DFT results

crystal	space group	functional	mass-specific isochoric heat capacity at 298 K [J g⁻¹ K⁻¹]
Rb2SnSbH	#11	r²SCAN+rVV10	0.261
BaBiO2I	#63	r²SCAN	0.222
Pr2ZrS5	#62	r²SCAN	0.343
MgZn3(CO3)4	#148	r²SCAN	0.666
LaF3	P-3c1	r²SCAN	0.452
Rb2NaAl3F12	P21/m	r²SCAN	0.715
KUO3	#221	r²SCAN+U	0.334
Al2Si4O10(O2)	#2	r²SCAN+rVV10	0.753
CaYAuTe3	#11	r²SCAN+rVV10	0.206
orthorhombic lithium magnesium nitride	-	r²SCAN	1.20
β-zirconium oxyphosphate	-	r²SCAN	0.553
wurtz-stannite Cu2FeSiS4	-	r²SCAN	0.515